crystal & symmetry & functional & D(E$_F$) [per eV per atom] \\
\hline
AlIn$_2$PdIr$_2$Zr$_3$ & Amm2, orthorhombic & r²SCAN & 0.32 \\
SnMnTi & P6$_3$/mmc, hexagonal & r²SCAN & 0.60 \\
MnTi4N5 & I4/mmm & r²SCAN & 0.36 \\
GaPd$_5$Y$_2$ & I4mm, tetragonal & r²SCAN & 0.29 \\
PtLa$_2$Ge$_6$ & C2/m, monoclinic & r²SCAN & 0.22 \\
La3O4Te & P4/mmm & r²SCAN & 0.33 \\
RhMnCaGe$_2$ & I$\bar{4}$m2, tetragonal & r²SCAN & 0.45 \\
La$_2$CCl & R$\bar{3}$m, rhombohedral & r²SCAN & 0.41 \\